Simulation summary

Formula, Symmetry, System, Method, Remark, Result
orthorhombic Nb₂Ni₂GeSi(010) surface, Pmc2₁, 21.3 Å thick, HSE06, doubtful: it includes the strain energy of another functional's geometry, γ_surf 2.61 J m-2
NbCo5, Cmmm, -, r2SCAN, -, volume per atom 11.7 Å³/atom
orthorhombic YScGa(001) surface, Pnma, 8.2 Å thick, PBEsol, -, work function Φ 3.01 eV
cubic ZrAuGa, F4̄3m, -, MACE-MPA-0 (machine-learned potential), -, "isotropic aggregate VP 4.063 km s⁻¹; speed of sound (shear waves, polycrystal) 1.904 km s⁻¹; θD^el 231.4 K"
monoclinic AuO, P2₁/c, "nitrogen substitutional on oxygen (N_O), 1 in every 16 substituted", r2SCAN+D4, -, total spin moment per cell 1 μ_B; maximum atom-resolved spin moment 0.615 μ_B
monoclinic Sc₆SnSe₅, C2/m, -, r2SCAN, -, unit-cell parameter a 6.787 Å; length of lattice vector b 11.73 Å; c-axis length 6.789 Å
hexagonal Zr₆GaBi₂(101̄0) surface, P6̄2m, 19.9 Å thick, LDA, -, work function Φ 3.98 eV
monoclinic Sr₃Pd₇Si₂, C2/m, "bismuth substitutional on silicon (Bi_Si), 1 in every 6 substituted", r2SCAN, -, unit-cell parameter a 10.00 Å; length of lattice vector b 5.761 Å; c-axis length 8.899 Å; average of the 6 shortest interatomic distances from the doping site 2.675 Å; relative variation of the volume per atom 2.542 %
orthorhombic GaAlNP, Pmn2₁, "manganese substitutional on aluminum (Mn_Al), 25% Mn-doped", r2SCAN, -, total spin moment per cell 4 μ_B; maximum atom-resolved spin moment 3.411 μ_B
orthorhombic Ta₆Mo₅Co(001) surface, Immm, 6.7 Å thick, EAM (force field), -, γ_surf 2.22 J m-2
CaLa3In12, P4/mmm, -, LDA, -, electronic DOS in a window of about ±0.4 eV centered on the Fermi energy 0.499 states/eV per atom
monoclinic NbCrTe₅, P2₁/m, -, PET-OMat-S (machine-learned potential), without LO-TO splitting, ω_max(Γ) 227 cm-1
tetragonal PrCo₂Si₂, I4/mmm, -, r2SCAN, doubtful: it includes the strain energy of another functional's geometry, formation energy from the elements -0.70 eV atom⁻¹
monoclinic Zr₃Ti₂TaN₆(010) surface, C2/m, 9.4 Å thick, PBEsol, -, work function Φ 2.89 eV
Ti2VN3, P21/m, "(010) surface, 8.8 Å film", MGGAC, -, work function Φ 3.25 eV
tetragonal Ba₅Hf₄S₁₃, I4/mmm, -, PBEsol, -, calculated widest gap in the density of states around EF 0.471 eV; calculated gap between the highest occupied and lowest unoccupied levels 0.471 eV
orthorhombic ScPtIn₂, Cmcm, "silver substitutional on indium (Ag_In), 1 in every 16 substituted", HISS, -, electronic DOS in a window of about ±0.4 eV centered on the Fermi energy 0.286 states/eV per atom
hexagonal YTlSeTe, P6̄m2, -, mBEEF, -, calculated Eg (direct) 2.325 eV
monoclinic In₃GaScAlP₆, C2, -, MS0, -, formation energy from the elements -0.49 eV atom⁻¹
Zr2InC, R-3m, "neutral Zr-on-In antisite, 52-atom cell, from the pure elements", HSE06, doubtful: it includes the strain energy of another functional's geometry, defect formation enthalpy ΔHf 1.89 eV
tetragonal InGa₂Sn(100) surface, P4/nmm, 4.9 Å thick, LDA, -, work function Φ 4.53 eV
hexagonal TaSn₂(0001) surface, P6₂22, 9.8 Å thick, r2SCAN+SOC, -, work function Φ 4.28 eV
Mg2PbMnO6, R3, "Li substituting for Mg (site 1 of 2), 1 in 8", r2SCAN+rVV10, -, total spin moment per cell 11 μ_B; maximum atom-resolved spin moment 2.638 μ_B
trigonal Mg₃Y₃IrPt₂, P31m, "neutral magnesium on the yttrium site (Mg_Y), periodic cell with 27 atoms", r2SCAN, -, electronic DOS in a window of about ±0.4 eV centered on the Fermi energy 0.574 states/eV per atom